DFT results

TaWSi4 in C2/m, #12, neutral antisite Si on the W sublattice, 36-atom cell, from the pure elements by PBEsol → E_form 3.65 eV
Si3CGe2 in I-4m2, #119, neutral Si monovacancy (next to 2 Ge and 2 Si), 30-atom cell, from the pure elements by PBE (remark: doubtful: it includes the strain energy of another functional's geometry) → E_form 0.36 eV
fcc zirconium, neutral O at an interstitial site, 27-atom cell, from the pure elements by PBEsol → E_form -5.74 eV
Ga5AlP6 in Pm, #6, neutral Ga self-interstitial, 24-atom cell, from the pure elements by PBEsol → E_form 3.44 eV
ordered In0.8Ga0.2As in Cm, #8, neutral O at an interstitial site, 30-atom cell, from the pure elements by WC (remark: doubtful: it includes the strain energy of another functional's geometry) → E_form -1.01 eV
MgMn3F8 in Immm, #71, neutral F monovacancy (site 3 of 3), 24-atom cell, from the pure elements by PBE (remark: doubtful) → E_form 5.82 eV
Mg2HgZnO4 in Amm2, #38, neutral Mg monovacancy, 32-atom cell, from the pure elements by r2SCAN → E_form 8.14 eV
ordered In0.625Al0.375N in Cm, #8, neutral In monovacancy (site 3 of 5), 32-atom cell, from the pure elements by PBE+D3 (remark: doubtful: it includes the strain energy of another functional's geometry) → E_form 5.93 eV
Sn2Si4C5Ge in P3m1, #156, neutral Sn monovacancy (site 2 of 2), 36-atom cell, from the pure elements by PBEsol → E_form 3.51 eV
ScAl2N3 in P3m1, #156, neutral Sc monovacancy, 24-atom cell, from the pure elements by PBE (remark: doubtful: it includes the strain energy of another functional's geometry) → E_form 8.76 eV
Ti4HgPbC2 in P-6m2, neutral Ti vacancy (site 1 of 2), 32-atom cell, from the pure elements by MACE-MPA-0 (machine-learned potential) → E_form 3.47 eV
InGaPSb in Pmm2, #25, neutral antisite In on the P sublattice, 32-atom cell, from the pure elements by MACE-MPA-0+D3(BJ) (machine-learned potential) → E_form 1.35 eV